rock-salt Al₀.₈₃Sc₀.₁₇N doped with 50 at.% Ga (cation basis) (0 GPa, Ga₂₄Al₁₆Sc₈N₄₈ quasirandom supercell, single configuration) was studied in LDA, where its a equals 4.180 Å.
Within r²SCAN, layered hexagonal (held flat) GaN with Zn on 4.17% of the cation sites and Hf on 4.17% of the cation sites (stress-free, one quasi-random Ga44Zn2Hf2N48 cell) (remark: not checked against measurements) is found to have an a of 3.323 Å and a c lattice parameter of 4.749 Å.
the (112̄0)-oriented 180° domain wall in Al₀.₉₁₇Sc₀.₀₄₂B₀.₀₄₂N with the wurtzite structure (armchair IDB, one random alloy configuration, 240 sites) was studied in r²SCAN+rVV10, where its a (single domain) equals 3.102 Å and its c-axis length of the single-domain crystal equals 4.947 Å.
Within GGA-PBEsol, Lu-doped layered hexagonal Ga₀.₇₅Sc₀.₂₅N (8.33% of cation sites, layers held flat) (0 GPa, Ga₃₂Sc₁₂Lu₄N₄₈ quasirandom supercell, single configuration) (remark: not checked against measurements) is found to have an a of 3.467 Å and a c lattice parameter of 4.577 Å.